DFT results

a-InGaO (In:Ga = 1:5), Ga atom (bonded to 4 O; 3.69 Å from the defect) at an O vacancy (charge 0; the missing O was bonded to 1 In and 2 Ga; nearest metals Ga at 1.6 Å, Ga at 2.1 Å, In at 2.2 Å, Ga at 3.0 Å and Ga at 3.3 Å) | r2SCAN (remark: not checked against measurements; a learned potential made the glass; with the core hole its sign may differ) | Ga 1s binding energy shift in the initial-state approximation, relative to the Ga mean in the pristine film: -0.03 eV | Ga 1s BE shift (initial state only, same atom, defective minus pristine): -0.24 eV
the aqueous reaction H2O2 + GeH(OH)(SiH3)2 → H2O + GeH(OOH)(SiH3)2, undissociated molecules at 1 mol/L in pure water, no explicit solvent | r2SCAN-D4/SMD//B3LYP-D4 (remark: checked against only a few measurements) | ΔrG(25 °C): 2.2 kJ mol⁻¹